Computed values

## cubic perovskite BaNbO3 [Pm-3m], r2SCAN structure
r2SCAN+SOC + Boltzmann transport with a constant relaxation time results
remark: the same calculation in r2SCAN missed its lab check on Hall coefficients for a constant mean free path
low-field ordinary Hall constant at 295 K (positive if hole-like): -3.17 ×10⁻¹⁰ m³/C

## Ir [Fm-3m], Ge on Ir's site at the 1/2⟨110⟩ 60° dislocation, Burgers vector 1/2⟨110⟩, line along ⟨110⟩, glide plane (111), one defect per 8.1 Å of line
PBEsol results
nearest-neighbor distance of Ge in the bulk: 2.69 Å
Löwdin charge of Ge in the bulk: -0.37 e